Calculated properties

- transition state of the gas-phase protolysis TaH3Cp2 + N2H4 → TaH2(NH2NH)Cp2 + H2, on the singlet potential energy surface: ωB97X-D3(BJ) magnitude of the imaginary frequency 284 cm-1, total Hirshfeld charge on the first reactant's atoms -0.14 e
- Ta(CH₃O)₅ + Si₂H₆ → TaH(CH₃O)₄ + CH₃OSiH₂SiH₃ ligand-exchange transition state in the gas phase, on the singlet potential energy surface: ωB97X-D3(BJ) magnitude of the imaginary frequency 82 cm-1, Ta-Si distance (additional bond between the two reactants) 3.06 Å, Ta-Si Mayer bond order (additional bond between the two reactants) 0.19, total Hirshfeld charge on the first reactant's atoms 0.16 e
- transition state of the gas-phase abstraction Ir(Me-amd)(CO)2 + OH → Ir(CH3NC(CH2)NCH3)(CO)2 + H2O, doublet path; Me-amd: N,N'-dimethylacetamidinate: ωB97X-D3(BJ) magnitude of the imaginary frequency 1326 cm-1, Ir-O distance (additional bond between the two reactants) 2.28 Å, Ir-O Mayer bond order (additional bond between the two reactants) 0.40, total Hirshfeld charge on the first reactant's atoms 0.14 e, net spin population on the first reactant's atoms 0.83
- transition state for the gas-phase protolysis reaction SiH₂(CH₃)₂ + H₂ → SiH₃CH₃ + CH₄, on the singlet potential energy surface: ωB97X-D3(BJ) magnitude of the imaginary frequency 1591 cm-1, Si-H distance (additional bond between the two reactants) 1.65 Å, Si-H Mayer bond order (additional bond between the two reactants) 0.32, total Hirshfeld charge on the first reactant's atoms 0.04 e
- gas-phase abstraction TS connecting the reactants B(CH₃)₃ + OH to the products B(CH₂)(CH₃)₂ + H₂O, doublet-state reaction: ωB97X-D3(BJ) magnitude of the imaginary frequency 424 cm-1, total Hirshfeld charge on the first reactant's atoms 0.06 e, net spin population on the first reactant's atoms 0.30
- the transition state of the gas-phase protolysis Pt(MeCp)(CH3)2(OH) + H2O → Pt(MeCp)(CH3)(OH)2 + CH4, singlet path: ωB97X-D3(BJ) magnitude of the imaginary frequency 1412 cm-1, total Hirshfeld charge on the first reactant's atoms 0.07 e
- the transition state of the gas-phase silylation Co(Me-amd)2 + Si2H6 → Co(Me-amd)(SiH3) + SiH3N(C(CH3)(NCH3))(CH3), quartet path; Me-amd: N,N'-dimethylacetamidinate: ωB97X-D3(BJ) magnitude of the imaginary frequency 123 cm-1, Co-Si distance (additional bond between the two reactants) 2.32 Å, Co-Si Mayer bond order (additional bond between the two reactants) 0.47, Co-H distance (additional bond between the two reactants) 1.71 Å, Co-H Mayer bond order (additional bond between the two reactants) 0.43, total Hirshfeld charge on the first reactant's atoms 0.19 e
- gas-phase abstraction TS connecting the reactants Ti(CH₃)Cl₃ + CH₃ to the products Ti(CH₃)Cl₂ + CH₃Cl, doublet-state reaction: ωB97X-D3(BJ) magnitude of the imaginary frequency 767 cm-1, Ti-C distance (additional bond between the two reactants) 3.81 Å, Ti-C Mayer bond order (additional bond between the two reactants) 0.19, total Hirshfeld charge on the first reactant's atoms -0.10 e, net spin population on the first reactant's atoms 0.45